Computed values

1. C21H18O7 [P1]: r2SCAN+rVV10 electron band mass 20.00 mₑ
2. Ag<sub>2</sub>MnCl<sub>6</sub> [#148]: r2SCAN+U+rVV10 electron band mass 1.70 mₑ
3. Rb<sub>2</sub>Li<sub>2</sub>TiSe<sub>4</sub> [#132]: r2SCAN+rVV10 electron band mass 2.30 mₑ
4. ZnAl2TeSe3 [P1]: r2SCAN+rVV10 electron band mass 0.26 mₑ
5. In<sub>2</sub>SnS<sub>4</sub> [#63]: r2SCAN electron band mass 0.31 mₑ
6. Hg3ZrS2Cl6 [P21/c]: r2SCAN+rVV10 electron band mass 1.30 mₑ
7. BaPm2PdO5 [P4/mbm]: r2SCAN electron band mass 3.40 mₑ
8. CaRu(BO<sub>3</sub>)<sub>2</sub> [#148]: r2SCAN electron band mass 6.80 mₑ
9. C<sub>6</sub>H<sub>4</sub>BF<sub>3</sub>O<sub>2</sub> [#2]: r2SCAN+rVV10 electron band mass 2.30 mₑ
10. K<sub>2</sub>AgAuCl<sub>6</sub> [#12]: r2SCAN+rVV10 electron band mass 0.45 mₑ
11. RbMgMoF6 [Imma]: r2SCAN+U electron band mass 1.00 mₑ
12. K4RhO4 [C2/m]: r2SCAN electron band mass 13.00 mₑ
13. ordered Cs<sub>0.5</sub>Rb<sub>0.5</sub>CoCl<sub>4</sub> [#2]: r2SCAN+U+rVV10 electron band mass 47.00 mₑ
14. Na2Cu2NpSe4 [C2/m]: r2SCAN electron band mass 4.40 mₑ
15. C<sub>14</sub>H<sub>15</sub>N<sub>3</sub> [#2]: r2SCAN+rVV10 electron band mass 8.20 mₑ
16. orthorhombic acetic acid (C<sub>2</sub>H<sub>4</sub>O<sub>2</sub>): r2SCAN+rVV10 electron band mass 9.90 mₑ
17. Li<sub>2</sub>Mg<sub>3</sub>GeSi [#160]: r2SCAN electron band mass 0.30 mₑ
18. CaTi<sub>2</sub>IrO<sub>8</sub> [#65]: r2SCAN electron band mass 2.40 mₑ
19. CsKSnO3 [C2/c]: r2SCAN electron band mass 0.45 mₑ
20. Dy4B4O11F2 [C2/c]: r2SCAN electron band mass 2.50 mₑ
21. CrTiTaO<sub>6</sub> [#163]: r2SCAN+U electron band mass 1.70 mₑ
22. CaLaPH<sub>2</sub> [#63]: r2SCAN electron band mass 0.42 mₑ
23. La<sub>3</sub>AsS<sub>6</sub> [#36]: r2SCAN+rVV10 electron band mass 2.00 mₑ
24. MgAl<sub>2</sub>B<sub>28</sub> [#8]: r2SCAN electron band mass 0.80 mₑ
25. LaBi3Te6 [P21/m]: r2SCAN+rVV10 electron band mass 0.56 mₑ
26. Rb2PdCl2F4 [I4/mmm]: r2SCAN electron band mass 0.76 mₑ
27. EuI2·2H2O [C2/c]: r2SCAN electron band mass 0.32 mₑ
28. KCdGeP<sub>2</sub> [#2]: r2SCAN+rVV10 electron band mass 0.67 mₑ
29. GaSb<sub>3</sub>(PO<sub>4</sub>)<sub>6</sub> [#146]: r2SCAN electron band mass 0.74 mₑ
30. CoInCl<sub>6</sub> [#5]: r2SCAN+U+rVV10 electron band mass 4.10 mₑ
31. RaPbSe2 [Pmm2]: r2SCAN+rVV10 electron band mass 0.36 mₑ
32. C<sub>7</sub>H<sub>8</sub>N<sub>2</sub>O<sub>3</sub>S [#2]: r2SCAN+rVV10 electron band mass 10.00 mₑ